Simulation summary

[r2SCAN] RuFe₃Cd₄ in P4/mmm: total magnetic moment per atom = 1.16 μB per atom
[r2SCAN] MnCu₄S₅ in I-4, (001) biaxial strain, ε = -1% (remark: doubtful: the smearing may have much effect on the result): total magnetic moment per atom = 0.11 μB per atom
[PBEsol] FePdB₂ in Imma, in the unit cell of FeNiB₂: total magnetic moment per atom = 0.16 μB per atom
[LDA] HfPtVS₆ in P312: total magnetic moment per atom = 0.11 μB per atom